Calculated properties

According to GGA-PBE, CsCl-type TiZn has a mean atomic volume of 16 Å3/atom.